r2SCAN+rVV10 run on ZnC2N4H2 in P21/c, #14 finished: net spin moment = 0.00 μB per atom
PBEsol, from the optical spectrum run on Mg2Ga2Al in P4/mbm, #127, wavelength: 250, thickness: 10 finished: free-carrier plasma energy = 7.70 eV
r2SCAN+rVV10 run on Tl2SeO3 in P63 finished: average volume per atom = 20.0 Å³/atom
r2SCAN+rVV10 run on CaSn2F6 in P1, #1 finished: mass density = 4.80 g/cm³, E_compound − E_competing phases = -1 meV/atom, E_coh = 4.67 eV atom⁻¹